{"formula": "SnGeTe2", "sg": "Pm", "case": "Pb substituting for Ge (site 2 of 2), 1 in 8", "xc": "r2SCAN meta-GGA", "unit-cell edge length a [Å]": 4.560, "lattice parameter b [Å]": 4.365, "c-axis length [Å]": 12.64, "average distance from the dopant site to its 6 nearest neighbors [Å]": 3.262, "per-atom volume change ΔV/V0 [%]": 1.350}
{"formula": "tetragonal manganese gallate (MnGa2O4)", "sg": "I-4", "case": "Au_Mn center, substituted fraction x = 1/5", "xc": "r2SCAN meta-GGA", "total magnetic moment per cell [Bohr magnetons]": 19, "highest spin moment of any atom [Bohr magnetons]": 4.213}
{"formula": "tetragonal Sr2Pd4P3Sb", "sg": "P-4m2", "case": "Sn_Sb center, substituted fraction x = 1/4", "xc": "r²SCAN+SOC", "DOS within ~0.4 eV of EF [states/eV per atom]": 0.479}
{"formula": "monoclinic PbSnSSe", "sg": "P2/m", "case": "In_Pb center (next to 4 S and 2 Se), substituted fraction x = 1/8", "xc": "vdW-DF3-opt2", "remark": "doubtful: it includes the strain energy of another functional's geometry", "substitution energy [eV]": 0.40}
{"formula": "cubic TaSi", "sg": "P213", "case": "(001) surface plane, 5.0 Å thick", "xc": "HSE06 hybrid DFT", "remark": "doubtful: it includes the strain energy of another functional's geometry", "γ_surf [J/m^2]": 2.35}
{"formula": "tetragonal ThCuAsO", "sg": "P4/nmm", "case": "(100) surface plane, 5.9 Å thick", "xc": "r2SCAN meta-GGA", "mean nearest-neighbour distance [Å]": 2.336, "film thickness (nucleus to nucleus) [Å]": 4.232, "minimum interatomic distance [Å]": 2.212}
{"formula": "tetragonal Sc4SiTe3", "sg": "I4/mmm", "case": "Sb_Si center, substituted fraction x = 1/4", "xc": "HISS", "DOS within ~0.4 eV of EF [states/eV per atom]": 0.350}
{"formula": "RuCuO4", "sg": "Pnc2", "case": "neutral Cu-on-Ru antisite, 24-atom cell, from the pure elements", "xc": "r2SCAN meta-GGA", "E_form [eV]": 3.61}
{"formula": "Hf2Ir", "sg": "Fd-3m", "xc": "HSE06 hybrid DFT", "DOS within ~0.4 eV of EF [states/eV per atom]": 0.658}
{"formula": "hexagonal WO3", "sg": "P6/mmm", "case": "Ti substituting for W, 11.1% Ti", "xc": "GGA-PBEsol", "remark": "doubtful", "total magnetic moment per cell [Bohr magnetons]": 0.213, "highest spin moment of any atom [Bohr magnetons]": 0.020}
{"formula": "CuSiO3", "sg": "Pmma", "case": "Cr substituting for Si, 1 in 8", "xc": "rVV10", "remark": "not the ground state", "total magnetic moment per cell [Bohr magnetons]": 8, "highest spin moment of any atom [Bohr magnetons]": 1.256}
{"formula": "orthorhombic Ta3Mo", "sg": "Immm", "case": "(010) surface plane, 9.2 Å thick", "xc": "HSE06 hybrid DFT", "computed band gap [eV]": 0.00}